crystal; system; functional; result
α-cristobalite SiO2(101) with a surface fluorine density of 4.9 nm⁻²; etch step (*O)3SiF + HF(g) → (*O)2SiF2 + *OH (HF breaking the Si-O back bond), 1.63 nm² supercell; r2SCAN+rVV10; outward supercell dipole with surface-bound products minus that of the starting surface 0.16 e Å
Si(100)-(2×1):Cl with one Cl per dimer atom; etch step (*Si)2(*SiCl)Si• + HCl(g) → (*Si)2(*SiCl)SiCl + H(g) (the dangling bond taking Cl from HCl), 1.18 nm² supercell; r2SCAN+rVV10; Δμ per cell along the outward normal (final minus initial surface, any gaseous product removed) -0.05 e Å
H-terminated Ge(110) (one H per surface Ge atom); etch step (*Ge)(*GeH)2GeH + H2O(g) + NH3(g) → (*Ge)(*GeH)2Ge(OH) + H2(g) + NH3(g) (H2O replacing H, with NH3 as the proton's relay), 1.36 nm² supercell; r2SCAN+rVV10; "difference in outward supercell dipole between the transition state and the starting surface (TS minus surface) 0.71 e Å; partial atomic charge (Hirshfeld) of the reacting Ge in the transition structure 0.16 e; partial atomic charge (Hirshfeld) of the reacting O in the transition structure -0.30 e; partial atomic charge (Hirshfeld) of the reacting N in the transition structure -0.10 e; Δμ per cell along the outward normal (final minus initial surface, any gaseous product removed) -0.12 e Å"
β-Si3N4(0001) with 6.0 × 10¹⁴ NH2/cm² and 6.0 × 10¹⁴ NH/cm²; "etch step (*N)HfF3 + HF(g) → *NH + HfF4(g) (HF breaking the last Hf-N back bond; once the site has reacted with 2 HF; Hf in place of the reacting Si atom; the site also has a dative bond to *NH2), 1.50 nm² supercell"; r2SCAN+rVV10; Δμ per cell along the outward normal (final minus initial surface, any gaseous product removed) 0.69 e Å